## NaICl2 (R-3m)
HSE06 hybrid DFT results
remark: without LO-TO splitting
highest zone-center phonon: 263 cm-1

## Cu2HgSiSeS2Te (Cm), -0.5% [100] uniaxial strain
r2SCAN meta-GGA results
remark: without LO-TO splitting
highest zone-center phonon: 462 cm-1

## Ga5PAsSb3 (R3m), under biaxial strain of -1.6% in the (10-10) plane
PET-OMAD-S (machine-learned potential) results
remark: without LO-TO splitting
highest zone-center phonon: 350 cm-1

## La2RhAu (Amm2)
PET-MAD-S 1.6 (machine-learned potential) results
remark: without LO-TO splitting
highest zone-center phonon: 124 cm-1